| Formula | Space group | System | Theory | Remark | Cell volume per atom [Å^3/atom] |
|---|---|---|---|---|---|
| MoNi₅ | Cmmm | at 8 GPa | OFR2 | - | 10.8 |
| LaAuIn5 | P4/mmm | - | vdW-DF3-opt1 | - | 25.1 |
| Pb₃Ge₅ | Pmm2 | - | PBEsol | - | 29.1 |
| Na₂ThSb₂ | P-3m1 | - | r²SCAN | - | 31.8 |
| Ba₃SiSe₄O | R3m | - | r2SCAN+D3(BJ)-ATM | - | 30.3 |
| MgBeZn₂O₄ | I-42m | - | r2SCAN+rVV10 | - | 10.3 |
| In₃YSb₂Se₆ | Cm | - | LDA | - | 26.5 |
| L12 NiPt₃ | Pm-3m | - | HSE06 | doubtful | 14.4 |